Calculated properties

TiNbSi4 (#38) was studied in PET-MAD-S 1.6 (machine-learned potential), where its lowest Γ-point phonon frequency excluding acoustic modes (imaginary reported as negative) equals 155.0 1/cm.
Ta2NbC3 (#164) was studied in SevenNet-0 (machine-learned potential), where its lowest Γ-point phonon frequency excluding acoustic modes (imaginary reported as negative) equals 78.32 1/cm.
TiPtSi2 (#31) was studied in SevenNet-l3i5 (machine-learned potential), where its lowest Γ-point phonon frequency excluding acoustic modes (imaginary reported as negative) equals 40.45 1/cm.
Fe3Co2Pt (P4/mmm) was studied in PBE, where its lowest Γ-point phonon frequency excluding acoustic modes (imaginary reported as negative) equals 77.16 1/cm.
Within PET-OMAD-S+D3(BJ) (machine-learned potential), Sb2Te3 (antimony(III) telluride) (#62) is found to have a lowest Γ-point phonon frequency excluding acoustic modes (imaginary reported as negative) of 24.45 1/cm.
Within PET-OMat-S (machine-learned potential), SnGeSi4 (#156) is found to have a lowest Γ-point phonon frequency excluding acoustic modes (imaginary reported as negative) of 58.82 1/cm.
Within PET-OMAD-S (machine-learned potential), ordered In0.6Al0.4P (#119) is found to have a lowest Γ-point phonon frequency excluding acoustic modes (imaginary reported as negative) of 54.85 1/cm.
Within r2SCAN, ZrGeO4 (zirconium germanate) (#65) is found to have a lowest Γ-point phonon frequency excluding acoustic modes (imaginary reported as negative) of 131.8 1/cm.
Within PBE, HfWN2 (#187) is found to have a lowest Γ-point phonon frequency excluding acoustic modes (imaginary reported as negative) of 122.3 1/cm.
MnFeCo (#107) was studied in PBEsol, where its lowest Γ-point phonon frequency excluding acoustic modes (imaginary reported as negative) equals 237.8 1/cm.
Within PET-MAD-S 1.6 (machine-learned potential), InGaAlP3 (#44) is found to have a lowest Γ-point phonon frequency excluding acoustic modes (imaginary reported as negative) of 76.57 1/cm.
Within PET-MAD-S 1.6 (machine-learned potential), ordered Sc0.5In0.5N (#123) is found to have a lowest Γ-point phonon frequency excluding acoustic modes (imaginary reported as negative) of 169.5 1/cm.
Within LDA, Ga4AlP2As3 (#160) is found to have a lowest Γ-point phonon frequency excluding acoustic modes (imaginary reported as negative) of 49.54 1/cm.
Within MACE-MPA-0+D3(BJ) (machine-learned potential), Sb4S3Te3 (Cm) is found to have a lowest Γ-point phonon frequency excluding acoustic modes (imaginary reported as negative) of 45.56 1/cm.
TlSbPBr (#160) was studied in PBEsol, where its lowest Γ-point phonon frequency excluding acoustic modes (imaginary reported as negative) equals 47.85 1/cm.
Within EAM (force field), Co2Pt3Ni (#12) is found to have a lowest Γ-point phonon frequency excluding acoustic modes (imaginary reported as negative) of 67.66 1/cm.